A vanadium substitutional in diamond cubic silicon (charge 0, spin 1/2, about D2d symmetry, nucleus: Si with 3 Si at 2.35 Å and 1 V at 2.45 Å, 2.45 Å from the atom with the most spin, mean of 4 alike) was studied in PBEsol on HSE06 geometries (remark: the ground state is unsure; not a gapped ground state in this method; sensitive to the k-mesh; the isotropic part lacks core polarization), where its isotropic part of the ²⁹Si hyperfine tensor equals 60.1 MHz and its b(²⁹Si) (A∥ = a + 2b) equals 4.04 MHz.